Calculated properties

1. single Ru adatom at an A step (with a square microfacet), with Sn in every third site of its edge, of Ru(0001): transition-state theory on r2SCAN+rVV10 with PBEsol's prefactor (remark: this method missed its lab check on barriers; the adatom is metastable, as it's lower once it enters or rearranges the surface; the saddle is unconfirmed; functionals disagree on its spin; the slab's magnetism may be an artefact; the added element's arrangement is assumed) rate per path of hopping along the step's foot (25 °C) 1.8e-09 s⁻¹, rate per path of hopping along the step's foot (100 °C) 3.9e-05 s⁻¹, rate per path of hopping along the step's foot (250 °C) 3.4 s⁻¹, rate per path of hopping along the step's foot (400 °C) 1900 s⁻¹